Calculated properties

| formula | system | method | remark | result |
|---|---|---|---|---|
| amorphous InZnO_x (In/Zn = 1/5) | Zn atom (bonded to 5 O; 3.49 Å from the defect) at an O vacancy (charge +2; the missing O was bonded to 2 In and 2 Zn; nearest metals In at 2.2 Å, Zn at 2.2 Å, In at 2.4 Å, Zn at 2.5 Å and Zn at 3.2 Å) | HSE06 on r²SCAN geometries | such values missed their lab check; a learned potential made the glass; the structure isn't a minimum in HSE06 | ⁶⁷Zn C_Q 30.1 MHz |
| amorphous GaZnO_x (Ga/Zn = 1/5) | Zn atom (bonded to 4 O at 1.98 to 2.08 Å), sample 6, generated by quenching, no defect introduced | r2SCAN meta-GGA | such values missed their lab check; a learned potential made the glass | ⁶⁷Zn C_Q -13.8 MHz; η (EFG) 0.44 |
| a-In–Ga–Zn–O with cation ratio In:Ga:Zn = 2:1:3 | Zn atom (bonded to 4 O; 3.37 Å from the defect) at interstitial H (charge -1; as H on metal; nearest metals Zn at 1.7 Å, In at 1.8 Å, Zn at 2.7 Å, Zn at 2.8 Å and Zn at 3.0 Å) | r2SCAN meta-GGA | such values missed their lab check; a learned potential made the glass; usually not the lowest form at this charge; includes a lasting rearrangement of the glass; the sign means little, as η is near 1 | ⁶⁷Zn C_Q -24.3 MHz; η (EFG) 0.92 |
| a-In–Ga–Zn–O with cation ratio In:Ga:Zn = 1:1:4 | Zn atom (bonded to 3 O and 1 H; to 4 O without the defect; 1.81 Å from the defect) (the higher in coupling of 2 such) at an O vacancy holding one H (charge +1; as H on metal; the missing O was bonded to 1 In and 3 Zn; nearest metals Zn at 1.8 Å, Zn at 1.8 Å, Zn at 2.0 Å, In at 2.4 Å and Ga at 3.6 Å) | LAK on r²SCAN geometries | such values missed their lab check; a learned potential made the glass | ⁶⁷Zn C_Q -31.7 MHz |
| amorphous InZnO_x (In/Zn = 5/1) | Zn atom (bonded to 4 O; 2.70 Å from the defect) at interstitial H (charge +1; as a hydroxyl; nearest metals In at 2.7 Å, Zn at 2.7 Å, In at 2.8 Å, In at 2.9 Å and In at 3.2 Å) | LAK on r²SCAN geometries | such values missed their lab check; a learned potential made the glass; includes a lasting rearrangement of the glass | ⁶⁷Zn C_Q 38.5 MHz |
| a-In–Ga–Zn–O with cation ratio In:Ga:Zn = 1:3:6 | Zn atom (neighbours O at 1.88, 1.97 and 2.10 Å; H at 1.64 Å; nearest metal Zn at 2.64 Å; 1.61 Å from the defect) at an O vacancy holding one H (charge +1; as H on metal; the missing O was bonded to 1 Ga and 3 Zn; nearest metals Zn at 1.6 Å, Ga at 2.3 Å, Zn at 2.5 Å, Ga at 3.0 Å and Zn at 3.2 Å) | r2SCAN meta-GGA | such values missed their lab check; a learned potential made the glass | ⁶⁷Zn C_Q 34.8 MHz; η (EFG) 0.55 |
| a-In–Ga–Zn–O with cation ratio In:Ga:Zn = 2:1:2 | Zn atom (bonded to 5 O at 1.98 to 2.20 Å), sample 5, generated by quenching, no defect introduced | r2SCAN meta-GGA | such values missed their lab check; a learned potential made the glass | ⁶⁷Zn C_Q 19.2 MHz; η (EFG) 0.66 |
| amorphous InZnO_x (In/Zn = 1/1) | Zn atom (bonded to 4 O; 2.96 Å from the defect) at interstitial H (charge -1; as a hydroxyl; nearest metals Zn at 2.6 Å, Zn at 2.6 Å, In at 2.7 Å, In at 2.7 Å and Zn at 3.0 Å) | LAK on r²SCAN geometries | such values missed their lab check; a learned potential made the glass; it may ionize in a larger cell; metals trap two of the electrons, and in HSE06 such forms are almost never as stable as charge +1; includes a lasting rearrangement of the glass | ⁶⁷Zn C_Q 8.6 MHz |